Computed values

With B3LYP-D4/C-PCM with no outer waters, we obtain for aqueous [Ge(C6H5O7)(OH)2(H2O)]⁻ (octahedral, singlet, ligand bound by 1 alcohol O and 2 carboxyl O, protonated at carboxyl O; ligand, in any protonation state: citrate) a bond length from Ge to the ligand's alcohol O of 1.880 Å, a shortest Ge–O(carboxyl) bond length of 1.934 Å, a d_max(Ge–O_carboxyl) of 1.970 Å, a Ge–O_OH distance of 1.820 Å and a r(Ge–O_water) of 2.144 Å.

With B3LYP-D4/C-PCM with no outer waters, we obtain for aqueous [Ge(C4H3O6)(OH)3]²⁻ (trigonal bipyramidal, singlet, ligand bound by 1 alcohol O and 1 carboxyl O, protonated at alcohol O; ligand, in any protonation state: L-tartrate) a bond length from Ge to the ligand's alcohol O of 1.817 Å, a bond length r(Ge–O) to the ligand's carboxyl group of 2.027 Å, a shortest distance from Ge to a coordinated hydroxide oxygen of 1.806 Å and a greatest germanium–oxygen distance to coordinated OH⁻ of 1.839 Å.